{"formula": "monoclinic K2CN2", "sg": "C2/m, no. 12", "xc": "DFT-r2SCAN", "elastic shear modulus [GPa]": 14, "Young's modulus [GPa]": 37}
{"formula": "cubic MgNi4Sn", "sg": "F-43m, no. 216", "xc": "DFT-r2SCAN", "elastic shear modulus [GPa]": 50, "Young's modulus [GPa]": 136}